Computed values

formula  symmetry  theory  result
CaNiRhAs2  P4/nmm  r²SCAN  interband imaginary permittivity ε″ at 0.5 eV 37; interband imaginary permittivity ε″ at 0.75 eV 38; interband imaginary permittivity ε″ at 1 eV 34; interband imaginary permittivity ε″ at 1.25 eV 29; interband imaginary permittivity ε″ at 1.5 eV 22; interband imaginary permittivity ε″ at 2 eV 19
Sr₂Au₆InAl  #12  r²SCAN  E_f -0.56 eV/atom
CuVO₄  #74  r²SCAN+rVV10  splitting of the top two valence bands 0.23 eV
TlCu(SO₄)₂  #147  r²SCAN  me* (∥ ab) 7.1 m0; electron m* (∥ c) 7.6 m0
Li2PuF8  C2/m  r²SCAN shifted to the HSE06 gap  calculated excess of the optical onset over the energy gap 0.30 eV; direct absorption onset at α = 10 μm⁻¹ 3.70 eV; direct absorption coefficient at 589 nm 0.00 per μm; η_max of an ideal 0.5 μm thick solar cell (direct transitions only) 3.2 %
Fe₁₄RuIr  #65  r²SCAN  net spin moment 2.47 Bohr magnetons per atom
BeIBr  #46  HSE  calculated bandgap 5.51 eV
BaSrGa  #107  r²SCAN+rVV10  unscreened intraband plasma energy 3.32 eV; minimum principal-axis bare plasma energy ħω_p,min 2.50 eV; lowest plasmon energy ħω_pl 9.15 eV; localized surface plasmon resonance quality factor −ε1/ε2 at 633 nm 0.54; total solar absorptance of an opaque surface 41 %; luminous transmittance of a 10 nm thick film 44 %
BaCu₂SbAs  #129  r²SCAN  C11 106 GPa; C12 53.8 GPa; C13 45.9 GPa; C33 102 GPa; C44 34.2 GPa; C66 31.7 GPa
CaLa₃Ag₄  #123  r²SCAN  interband ε2 averaged over 800–2500 nm 29
CsPdNpTe₃  #11  r²SCAN+rVV10  mean Cs Bader volume 38.8 Å3; mean Pd Bader volume 21.4 Å3; mean Np Bader volume 22.5 Å3; mean Te Bader volume 42.7 Å3
Zr2Pd9Bi  P4/mmm  r²SCAN  Bi 6p orbital occupancy per atom 3.1; EF-referenced center of mass of the occupied Bi 6p partial DOS -4.36 eV
ZrMn₆AlSn₅  #187  r²SCAN  shear modulus G 58.4 GPa; Young's modulus (Y) 138 GPa; Poisson ratio (ν) 0.18; mass per unit volume 7.34 g/cm³; B 71.6 GPa; universal anisotropy 0.04
TaBe₁₂  #139  r²SCAN  volume 8.6 Å³/atom
wolframite-type MgWO4  P2/c  r²SCAN  effective mass of electrons 2.80 m0
Ag8VS6  Pmn21  r²SCAN  E_f -0.30 eV/atom